According to DFT (r2SCAN), kotulskite (PdTe) [P63/mmc] has a root-mean-square displacement of Pd along one axis at 0 K of 0.043 angstrom and a root-mean-square displacement of Te along one axis at 0 K of 0.039 angstrom.
At the r2SCAN+rVV10 level, AlCs6Sb3 [P21/m] shows a root-mean-square displacement of Cs along one axis at 0 K of 0.052 angstrom, a root-mean-square displacement of Al along one axis at 0 K of 0.058 angstrom and a root-mean-square displacement of Sb along one axis at 0 K of 0.047 angstrom.
According to DFT (r2SCAN), SrZnS2O8 [R-3] has a root-mean-square displacement of Sr along one axis at 0 K of 0.046 angstrom, a root-mean-square displacement of Zn along one axis at 0 K of 0.044 angstrom, a root-mean-square displacement of S along one axis at 0 K of 0.041 angstrom and a root-mean-square displacement of O along one axis at 0 K of 0.060 angstrom.
According to DFT (r2SCAN), ZrHf2C3 [P-3m1] has a root-mean-square displacement of Hf along one axis at 0 K of 0.026 angstrom, a root-mean-square displacement of Zr along one axis at 0 K of 0.030 angstrom and a root-mean-square displacement of C along one axis at 0 K of 0.051 angstrom.
At the r2SCAN+rVV10 level, Ac2GeCl2 [P-3m1] shows a root-mean-square displacement of Ac along one axis at 0 K of 0.033 angstrom, a root-mean-square displacement of Ge along one axis at 0 K of 0.043 angstrom and a root-mean-square displacement of Cl along one axis at 0 K of 0.058 angstrom.
At the DFT (r2SCAN) level, SrSiTeO6 [P312] shows a root-mean-square displacement of Sr along one axis at 0 K of 0.040 angstrom, a root-mean-square displacement of Si along one axis at 0 K of 0.041 angstrom, a root-mean-square displacement of Te along one axis at 0 K of 0.029 angstrom and a root-mean-square displacement of O along one axis at 0 K of 0.053 angstrom.
At the DFT (r2SCAN) level, SrZr4N6 [Cmcm] shows a root-mean-square displacement of Sr along one axis at 0 K of 0.037 angstrom, a root-mean-square displacement of Zr along one axis at 0 K of 0.033 angstrom and a root-mean-square displacement of N along one axis at 0 K of 0.053 angstrom.
According to DFT (r2SCAN), CdLiBO3 [P-1] has a root-mean-square displacement of Li along one axis at 0 K of 0.079 angstrom, a root-mean-square displacement of Cd along one axis at 0 K of 0.040 angstrom, a root-mean-square displacement of B along one axis at 0 K of 0.053 angstrom and a root-mean-square displacement of O along one axis at 0 K of 0.059 angstrom.
According to r2SCAN+U, Na3CoC2O6Cl [Fd-3] has a root-mean-square displacement of Na along one axis at 0 K of 0.067 angstrom, a root-mean-square displacement of Co along one axis at 0 K of 0.043 angstrom, a root-mean-square displacement of C along one axis at 0 K of 0.051 angstrom, a root-mean-square displacement of O along one axis at 0 K of 0.062 angstrom and a root-mean-square displacement of Cl along one axis at 0 K of 0.066 angstrom.
According to DFT (r2SCAN), Na4AsO5H [Pnma] has a root-mean-square displacement of Na along one axis at 0 K of 0.069 angstrom, a root-mean-square displacement of H along one axis at 0 K of 0.151 angstrom, a root-mean-square displacement of As along one axis at 0 K of 0.039 angstrom and a root-mean-square displacement of O along one axis at 0 K of 0.067 angstrom.
According to r2SCAN+U, V2HfBa3O9 [C2] has a root-mean-square displacement of Ba along one axis at 0 K of 0.034 angstrom, a root-mean-square displacement of Hf along one axis at 0 K of 0.027 angstrom, a root-mean-square displacement of V along one axis at 0 K of 0.037 angstrom and a root-mean-square displacement of O along one axis at 0 K of 0.057 angstrom.
According to r2SCAN+rVV10, Sb2Si3O9 [P63/m] has a root-mean-square displacement of Sb along one axis at 0 K of 0.035 angstrom, a root-mean-square displacement of Si along one axis at 0 K of 0.042 angstrom and a root-mean-square displacement of O along one axis at 0 K of 0.061 angstrom.
At the r2SCAN+rVV10 level, ordered Ba0.25Sr0.75S [Cmmm] shows a root-mean-square displacement of Ba along one axis at 0 K of 0.038 angstrom, a root-mean-square displacement of Sr along one axis at 0 K of 0.043 angstrom and a root-mean-square displacement of S along one axis at 0 K of 0.054 angstrom.
According to r2SCAN+U, AlFeBi2O6 [R3] has a root-mean-square displacement of Bi along one axis at 0 K of 0.032 angstrom, a root-mean-square displacement of Fe along one axis at 0 K of 0.039 angstrom, a root-mean-square displacement of Al along one axis at 0 K of 0.044 angstrom and a root-mean-square displacement of O along one axis at 0 K of 0.057 angstrom.
At the DFT (r2SCAN) level, Cu16Mg6Si7 [Fm-3m] shows a root-mean-square displacement of Mg along one axis at 0 K of 0.060 angstrom, a root-mean-square displacement of Cu along one axis at 0 K of 0.044 angstrom and a root-mean-square displacement of Si along one axis at 0 K of 0.049 angstrom.
According to r2SCAN+rVV10, K3SbSeS3 [R3c] has a root-mean-square displacement of K along one axis at 0 K of 0.071 angstrom, a root-mean-square displacement of Sb along one axis at 0 K of 0.041 angstrom, a root-mean-square displacement of Se along one axis at 0 K of 0.053 angstrom and a root-mean-square displacement of S along one axis at 0 K of 0.061 angstrom.